Within optB86b-vdW on r2SCAN geometries, Ru migration by the vacancy mechanism in RhAl (space group Pm-3m) (on Rh's site, paired with a vacancy of Rh) (remark: not checked against measurements) is found to have an E_b(solute–vacancy), with E_b > 0 for attraction of -0.07 eV.